DFT results

| compound | symmetry | system | functional | remark | electron effective mass [m_e] |
|---|---|---|---|---|---|
| Sr4MgS5 | I4/mmm | - | AM05 | - | 0.44 |
| Cs2Rb2HgSb2 | R-3m | ε_biax = +2% in the (0001) plane, all other strains zero | PBEsol+D3 | - | 0.27 |
| SrCuSF | P4/nmm | - | MS2 | - | 0.35 |
| NiSeO3 | Pnma | -4.5% biaxial strain in the (001) plane | r2SCAN+rVV10 | not the ground state; doubtful | 2.37 |
| C4H4Cl2 | P-1 | - | rVV10 | - | 1.19 |
| C5H5BrClN | Pca21 | at 2 gigapascals | DFT-r2SCAN | - | 2.66 |
| CsZnP | P-6m2 | -2.4% uniaxial deformation along [1-100], cell otherwise fixed | DFT-HSE06 | - | 0.23 |
| Li3BrI2 | Imm2 | - | MS-PBEl | - | 0.40 |
| Al7PAs6 | R3m | +1% biaxial strain in the (0001) plane | DFT-PBEsol | - | 0.32 |
| Pb5SnTe6 | C2/m | - | TASK | doubtful | 0.17 |
| CdZnTe2 | P-4m2 | under uniaxial strain of +2% in the [110] direction | DFT-r2SCAN | - | 0.10 |
| Li2YScS4 | P2/m | - | DFT (LDA) | doubtful | 0.48 |
| Ge4SSe3 | Pm | under uniaxial strain of -2% in the [010] direction | mBJ | doubtful | 0.38 |
| C2H6N4O2 | P21/c | - | rVV10 | doubtful | 1.82 |
| Al4InP2Sb3 | Imm2 | +1.5% uniaxial strain along [001] | WC | doubtful | 0.14 |
| C5H10N2Se2 | C2/c | - | r2SCAN+D3(BJ) | - | 2.21 |